Calculated properties

When a Hf atom (in C3H9HfO3; bonded to 3 O, and to 2 O of the surface) of the adsorbed product of the step O-H* + Hf(OMe)4 → O-Hf(OMe)3* + MeOH on hydroxylated monoclinic HfO2(-111), with 2.3 terminal OH and 2.3 bridging OH per nm² (coverage 0.76 per nm²) is calculated with PBEsol ΔSCF on r²SCAN+rVV10 geometries (remark: its lab check passed, but had no case like this; its calibration, in a metal, may not carry over; the product may have lower forms; less sure for a transition metal in a compound), the Hf 4f7/2 BE (vs. E$_{vac}$ of the adsorbate-free surface, one-point calibration to experiment) is 20.98 eV.